DFT results

* Mo5B2P in I4/mcm, No. 140: DFT-PBEsol K0 299 GPa
* (11-20)-oriented TaMo3C2N2 surface in P-6m2, No. 187, 7.2 Å thick: PET-OMAD-S (machine-learned potential) surface energy γ 2.91 J m⁻²